DFT results

At the PBE+D3(BJ) level, ordered K₃P₀.₅As₀.₅ in P6̄m2, hexagonal shows a formation enthalpy of -0.3 eV/atom. According to PBEsol, Mg₂MnS₃ in I4̄m2, tetragonal has a formation enthalpy of -1.1 eV/atom. According to r²SCAN, ordered LaSe₀.₇₅S₀.₂₅ in Pm3̄m, cubic has a formation enthalpy of -2.3 eV/atom. According to PBEsol, t-hafnium dioxide has a formation enthalpy of -3.6 eV/atom. Experimentally, HfO2 (phase not stated) has a formation enthalpy of -271.5 kcal/mol (298 K). According to revTPSS, NiPdFeMn in P4mm, tetragonal has a formation enthalpy of -0.1 eV/atom. At the MACE-MPA-0 (machine-learned potential) level, Ge₂Y₂Te₅ in P3̄m1, trigonal (remark: doubtful: it includes the strain energy of another functional's geometry) shows a formation enthalpy of -0.8 eV/atom. At the PBEsol level, GeCSn₆ in Cm, monoclinic shows a formation enthalpy of 0.4 eV/atom. According to PET-OMat-S+D3(BJ) (machine-learned potential), Zn2In2S5 in P-3m1 has a formation enthalpy of -0.6 eV/atom.